Calculated properties

When Sr$_{3}$Ga$_{2}$O$_{5}$Cl$_{2}$ (space group No. 19) is calculated with DFT-HSE06, the computed minimum direct band gap is 5.25 eV and the computed SOC-corrected band gap is 5.25 eV.

We ran DFT-HSE06 on PbMn(SeO4)2 (space group R32) and found that its computed minimum direct band gap is 4.53 eV and its computed SOC-corrected band gap is 3.92 eV.